Calculated properties

According to r²SCAN+rVV10, the reaction SiH3* → SiH2* + H* (decomposition of an adsorbed fragment; the group's H moves to a surface Si atom that is three or more bonds from its site) at the two atoms of one dimer (Si-SiH3 and Si-H) on otherwise clean silicon (001) surface with 2×1 periodicity and a single germanium atom immediately below the reaction site (A = 2.36 nm² per surface cell) (remark: a bare dimer is flat rather than buckled in some state; a structure isn't fully relaxed) has a zero-point correction to the activation barrier of -0.11 eV.

At the r²SCAN ΔSCF on r²SCAN+rVV10 geometries level, an O atom (bonded to 2 O) of intact adsorbed O3 on bare β-Si<sub>3</sub>N<sub>4</sub> (10-10) surface (adsorbate coverage of 0.76 per nm²) (remark: its lab check passed, but had no case like this; a bond of the surface opens; less sure, as electrons probably drifted into a level that the hole pulls down) shows a core-level O 1s binding energy (from the vacuum level of the adsorbate-free surface, calibrated to one measured line) of 540.24 eV.

According to DD-r²SCAN, Zn on Al's site next to a vacancy of N in wurtzite AlN (P63mc) (net spin 0 μB at charge +2 and 1 μB at charge +1) (remark: such values missed their lab check) has a vertical emission energy if radiative (electron capture at charge +2) of 3.55 eV, a vertical photoionization energy (electron release from charge +1) of 6.00 eV, a vertical emission energy if radiative (hole capture at charge +1) of 0.65 eV and a vertical photoionization energy (hole release from charge +2) of 3.10 eV.

At the r²SCAN+rVV10 level, the reaction O-H* + SnH4 → O-SnH3* + H2 (first ligand exchange) on hydroxylated rutile SnO2(110), with 4.7 terminal OH and 4.7 bridging OH per nm² (1.29 nm² cell) (remark: not checked against measurements; sensitive to the slab's thickness) shows an adsorption energy before reaction (negative if bound) of -0.30 eV, a reaction energy (from the separated reactants to the separated products) of -0.19 eV, a reaction energy (from the separated reactants to the separated products, at the best site found) of -0.37 eV, a reaction energy (from the separated reactants to the adsorbed products, before desorption) of -0.27 eV and a desorption energy of the gaseous product of 0.08 eV.

According to G0W0@ωB97X-D3(BJ)//ωB97X-D3(BJ), gaseous FeF3 (name: iron trifluoride) (remark: not checked against measurements) has a binding energy of occupied level 7 (counted from the highest, with levels of like energy grouped) of 16.2 eV, a binding energy of occupied level 8 (counted from the highest, with levels of like energy grouped) of 16.2 eV, a binding energy of occupied level 9 (counted from the highest, with levels of like energy grouped) of 16.6 eV, a binding energy of occupied level 10 (counted from the highest, with levels of like energy grouped) of 18.8 eV, a binding energy of occupied level 11 (counted from the highest, with levels of like energy grouped) of 19.1 eV and a binding energy of occupied level 12 (counted from the highest, with levels of like energy grouped) of 36.0 eV.

At the rev-vdW-DF2//r²SCAN+rVV10 level, the reaction Ge-O-H* + ZnEt2 → Ge-O-ZnEt* + C2H6 (next cycle's ligand exchange; following O-H* + GeCl4 → O-GeCl3* + HCl and then O-GeCl3* + H2O → O-GeCl2(OH)* + HCl and then O-GeCl2(OH)* + H2O → O-GeCl(OH)2* + HCl and then O-GeCl(OH)2* + H2O → O-Ge(OH)3* + HCl; the grafted Ge is bonded to one O of the surface) on hydroxylated α-cristobalite SiO<sub>2</sub>(101) (single silanols, 4.9 OH/nm²) (in-plane supercell area of 1.63 nm²) (remark: not checked against measurements; other bonds change too) shows a reaction energy (from the separated reactants to the separated products) of -1.28 eV, a reaction energy (from the separated reactants to the adsorbed products, before desorption) of -1.57 eV and a desorption energy of the gaseous product of 0.29 eV.

According to r2SCAN meta-GGA, the complex formed by aluminum incorporated on the scandium sublattice and nitrogen incorporated on the oxygen sublattice in bixbyite Sc<sub>2</sub>O<sub>3</sub> (charge +4, C1 symmetry, atom: the defect's N, with 2 O and 1 Al as neighbours) has an on-site force constant (stiffest axis, with all other atoms held) of 54.8 eV/Å², an on-site force constant (middle axis, with all other atoms held) of 37.5 eV/Å² and an on-site force constant (softest axis, with all other atoms held) of 4.73 eV/Å².

According to PBEsol ΔSCF on r²SCAN+rVV10 geometries, a C atom (in CHF2; bonded to H and 2 F, and to O of the surface) of reacted CF2 (turned into CHF2 (with H from the slab, on Hf and O)) on amorphous HfO2 with 6.7 OH per nm² (coverage 0.84 per nm²) (remark: its lab check passed, but had no case like this; one small patch, and a learned potential made the glass; other products may be lower) has a core-level C 1s binding energy (from the vacuum level of the adsorbate-free surface, calibrated to one measured line) of 294.81 eV.

At the r²SCAN on r²SCAN+rVV10 geometries level, the reaction Si-O + H2 → Si-H + H-O of one molecule with one Si-O bond in a-La<sub>2</sub>Si<sub>2</sub>O<sub>7</sub> (attack at Si with 4 O nearest neighbors, breaking a typical 1.63 Å bond to O, which has 1 Si and 2 La neighbors and bond angles of 103° and 134° with that bond) (remark: not checked against measurements; a learned potential made the glass; other bonds change too; the search is unsure in glasses with a metal) shows an energy of the molecule beside the bond before it reacts (relative to the free gas and the empty glass) of 0.51 eV.

At the PBEsol ΔSCF on HSE06 geometries level, an O atom (bonded to 2 Si at 1.62 to 1.64 Å with an angle of 153°; 1.9 Å from the defect's centre; 1.0 Å into the amorphous SiO2 from the interface) at a Si vacancy (charge -1; spin moment 1 μB; 0.9 Å into the Si from the interface) in a stack of SiO<sub>2</sub>-on-silicon system with (111) substrate orientation (remark: atoms' shifts narrowly missed their lab check; one small model of the interface; the mean of any spin-split line; the carrier is trapped on other atoms nearby) shows a core-level O 1s binding-energy shift (relative to the same atom without the defect) of -0.20 eV.

At the DFT-LDA level, a bilayer of GaSe-type GaInS2 (S-Ga-In-S from the bottom) on ZrS2 in AbC BaaB stacking (sites lettered from the bottom, anions in capitals, strained to a common lattice) (remark: not checked against measurements) shows a valence band maximum relative to the vacuum above of -6.674 eV and a conduction band minimum relative to the vacuum above of -5.976 eV.

According to HSE06 hybrid DFT, the complex formed by carbon incorporated on the sulfur sublattice and a vacant sulfur site in 2H-MoS<sub>2</sub> (P6<sub>3</sub>/mmc) (2H, expt. lattice, q = 0, defect point group C_3v) has a mean distance from C to 3 Mo neighbours (for the defect's C) of 1.952 Å.

According to LAK with a full core hole on r²SCAN geometries, an O atom (neighbours Ga at 1.81 Å (which has 4 O), Ga at 1.83 Å (4 O), Zn at 2.01 Å (4 O)) in amorphous GaZnO_x (Ga/Zn = 1/2) (defect-free quenched configuration #3, spectral broadening 1 eV, measured ZnO peak used as the energy calibration standard) (remark: such values missed their lab check; a learned potential made the glass) has an onset of the O K-edge absorption (where the cross-section reaches 0.25 Mb) of 532.60 eV, a centroid of the O K-edge absorption (over 528 to 548 eV) of 538.61 eV and a peak energy of the O K-edge absorption (the only peak) of 535.0 eV.

According to r2SCAN meta-GGA, a Zn atom (bonded to 4 O; 3.11 Å from the defect) at an O vacancy holding one H (charge +1; as H on metal; the missing O was bonded to 4 Zn; nearest metals Zn at 1.9 Å, Zn at 2.0 Å, Zn at 2.1 Å, Zn at 3.1 Å and Zn at 3.1 Å) in amorphous In-Zn oxide (In:Zn = 1:5) (remark: not checked against measurements; a learned potential made the glass; without the cell's charged background, about 0.2 eV higher per unit of positive charge; with the core hole its sign may differ) has an initial-state Zn 1s binding-energy shift (relative to its element's mean in the defect-free film) of -0.34 eV and an initial-state Zn 1s binding-energy shift (relative to the same atom without the defect) of -0.15 eV.

According to PBEsol (partly with r²SCAN force constants) + T-matrix and Boltzmann transport, barium incorporated on the indium sublattice in rhombohedral ZnInGaO<sub>4</sub> (R3m) (ordered approximant, -1 charged defect, excl. free-carrier scattering, directional avg.) (remark: the same calculation in r2SCAN missed its lab check on dopants that give free carriers; the defect's scattering is probably a little low; the real, disordered material conducts heat much less well) has a threshold defect concentration (lowering the lattice thermal conductivity at 300 K by 10%) of 3e+19 cm⁻³ and a threshold defect concentration (lowering the lattice thermal conductivity at 300 K by 50%) of 8e+20 cm⁻³.

According to r2SCAN meta-GGA, the complex formed by magnesium incorporated on the hafnium sublattice and a hydrogen interstitial defect in HfZrO<sub>4</sub> (Pc) (net magnetization 1 μB (q = 0), 0 μB (q = -1), metastable geometry for q = 0) (remark: one charge is never the lowest (negative U); such energies were too low in their lab check) has a vertical emission energy if radiative (electron capture at charge 0) of 2.90 eV.

At the HISS + one-dimensional multiphonon theory with HSE06 coupling level, zinc incorporated on the aluminum sublattice in α-Al<sub>2</sub>O<sub>3</sub> (net magnetization 1 μB (q = 0), 0 μB (q = -1)) (remark: the carrier changes its orbital on the way; from an extrapolated curve; near or past the s-wave limit, so it only shows fast capture; such values missed their lab check badly, and real capture can be far faster) shows a direct multiphonon capture cross-section at 300 K (hole capture at charge -1) of 4.1e-13 cm².

According to HSE06 hybrid DFT, Ga_Si near the SiO<sub>2</sub>/Al<sub>0.25</sub>Ga<sub>0.75</sub>N polar-face interfaces (1.2 Å from the N-face Al<sub>0.25</sub>Ga<sub>0.75</sub>N (000-1) interface (interface 2) into the amorphous SiO<sub>2</sub>, bonded to 1 N + 3 O) (remark: one site in one model; includes a wider rearrangement of the stack; involves a charge at which the stack's own anions bond to each other; this method missed its lab check; includes rebonding) has a mass-weighted displacement ΔQ between the charge states (+1/-1) of 13.3 amu^½ Å.

According to G0W0@ωB97X-D3(BJ)//ωB97X-D3(BJ), gaseous 1,4-C6H4(NH2)2 (name: 1,4-diaminobenzene) has a binding energy of occupied level 13 (counted from the highest, with levels of like energy grouped) of 17.4 eV, a binding energy of occupied level 14 (counted from the highest, with levels of like energy grouped) of 19.2 eV and a binding energy of occupied level 15 (counted from the highest, with levels of like energy grouped) of 20.0 eV.

According to r²SCAN molecular dynamics, one impact of a neutral 25 eV F atom on unsupported monolayer h-BN (incident along the normal, on a line that passes 0.71 Å from B at the top and 0.73 Å from N at the top, slab at 0 K, at the moment of the greatest force on the projectile) (remark: one trajectory, not a mean) has a force on the projectile of 39.1 eV/Å, a distance from the projectile to the nearest B atom of 1.07 Å, a depth of the projectile (below the host's highest atom, negative above it) of -0.75 Å and a kinetic energy of the projectile of 9.06 eV.

According to rev-vdW-DF2//r²SCAN+rVV10, initially bare Ta(110), after adsorbing 26.1 O per nm² (0.92 nm² cell) (remark: a rebuilt layer, which a real surface needn't reach; r2SCAN+rVV10 missed its lab check on level shifts) has a work function of 5.23 eV and a change in work function from the unmodified surface of 0.30 eV.

At the r2SCAN meta-GGA level, bulk diffusion of B in Rh (remark: this method missed its lab check) shows a migration barrier of the interstitial B of 2.17 eV.

At the r²SCAN+rVV10 level, 4H-SiC(0001) with one H per top Si atom, after an uptake of 12.2 H nm⁻² (surface area of 0.98 nm² per cell) (remark: a rebuilt layer, which a real surface needn't reach; on the hexagonally stacked one of this polytype's two terraces) shows a mean Bader charge (added H bonded to 1 C) of 0.02 e and a mean H-C bond length (added H bonded to 1 C) of 1.093 Å.

At the r2SCAN meta-GGA level, an O atom (bonded to 3 In and 1 Ga; 3.91 Å from the defect) at interstitial H (charge -1; as H on metal; nearest metals In at 1.7 Å, Ga at 2.4 Å, Ga at 2.9 Å, In at 2.9 Å and In at 3.2 Å) in a-InGaZnO (In:Ga:Zn = 3:1:1) (remark: not checked against measurements; a learned potential made the glass; usually not the lowest form at this charge; without the cell's charged background, about 0.2 eV higher per unit of positive charge; with the core hole its sign may differ) shows an initial-state O 1s binding-energy shift (relative to its element's mean in the defect-free film) of 0.09 eV and an initial-state O 1s binding-energy shift (relative to the same atom without the defect) of 0.03 eV.

According to HSE06 hybrid DFT, the complex formed by calcium incorporated on the gallium sublattice and cadmium incorporated on the gallium sublattice in GaN (net magnetization 0 μB (q = 0), 1 μB (q = -1)) (remark: the spin is unsure; may be a broken-symmetry spin state; from an extrapolated curve; such barriers missed their lab check, and real ones can be far lower) has a classical capture barrier from the configuration-coordinate curves (hole capture at charge -1) of 0.01 eV and a Marcus capture barrier (hole capture at charge -1) of 0.01 eV.

According to r2SCAN meta-GGA, the oxygen vacancy near the interface between amorphous Al<sub>2</sub>O<sub>3</sub> and ZnO(11-20) (Al<sub>2</sub>O<sub>3</sub> (amorphous), 4.2 Å in from interface 2, site with aluminum coordination 3, μ<sub>e</sub> at the ZnO valence band top, energy referred to O<sub>2</sub> molecules) (remark: one site in one model; not converged with the cell's size; a lower structure may be missing; not checked against measurements) has a formation energy (charge +2) of 1.01 eV.

According to r²SCAN+rVV10, a shorted metal-ferroelectric-metal structure of Pca2_1 ZrO<sub>2</sub>(111) with Ru(0001) as top and bottom electrodes (6 cation planes thick, hcp Ru strained to fit the film, abrupt single-domain model, polarization counted from cubic fluorite, with 1/2 O removed and 1/2 N added for each outermost cation at its top interface, polarized toward the top interface) (remark: not checked against measurements) has a shift of the top interface's electron barrier from the stoichiometric interface's of -0.42 eV.

According to r2SCAN meta-GGA, C on O's site with added H near the interface of amorphous HfO2 on amorphous In3GaZn2O8 (0.5 Å into the amorphous In3GaZn2O8 from interface 1) (remark: one site in one model; not checked against measurements) has a binding energy (positive if bound) relative to a free H atom (charge -1 before and after) of 4.07 eV.

According to finite-field PBEsol, those unreacted Ge-H bonds that were held in place (4 per cell) around the step Ge-H* + SiMe3(NMe2) → Ge-SiMe3* + HNMe2 on fully H-covered Ge(111) surface (one terminal H per first-layer Ge) (in-plane cell area of 1.2 nm²) (remark: not checked against measurements; each bond is taken as a local mode) has a summed infrared intensity of their stretches (before the step, field normal to the surface) of 95 km/mol.

According to rev-vdW-DF2, the reaction Hdmap* → dmap* + H* on Al/Cu-terminated θ-CuAl2(101) (Hdmap: 1-dimethylamino-2-propanol, dmap: 1-dimethylamino-2-propoxide) has a O-H distance in the transition state (breaking bond) of 1.38 Å, a magnitude of the transition state's imaginary frequency (rigid slab) of 1132 cm-1, a net Bader charge on the adsorbate in the transition state of -0.68 e and a zero-point correction to the forward barrier of -0.20 eV.

At the transition-state theory with Eckart tunneling on ωB97M-V//ωB97X-D3(BJ) level, the homogeneous gas reaction in which WO(CH<sub>3</sub>)<sub>3</sub>Cl and Al(CH<sub>3</sub>)<sub>3</sub> swap ligands to yield WO(CH<sub>3</sub>)<sub>4</sub> and Al(CH<sub>3</sub>)<sub>2</sub>Cl (remark: not checked against measurements; overstated, as the saddle lies below the reactants) shows a log10 of the rate constant in cm³ molecule⁻¹ s⁻¹ (100 °C, high-pressure limit) of -11.0, a log10 of the rate constant in cm³ molecule⁻¹ s⁻¹ (200 °C, high-pressure limit) of -12.1, a log10 of the rate constant in cm³ molecule⁻¹ s⁻¹ (300 °C, high-pressure limit) of -12.9 and a log10 of the rate constant in cm³ molecule⁻¹ s⁻¹ (400 °C, high-pressure limit) of -13.3.

At the r²SCAN+rVV10 on rescaled r²SCAN geometries level, He bound to the Al vacancy in cubic ScAl (Pm-3m) (He adjacent to 8 Sc and 6 Al, E<sub>f</sub>(vacancy) included, reference states: He gas for the solute, pure Al for the removed atom) (remark: not checked against measurements) shows a solution energy (without zero-point energy) of 3.00 eV and a solution energy (with zero-point energy from r2SCAN) of 3.05 eV.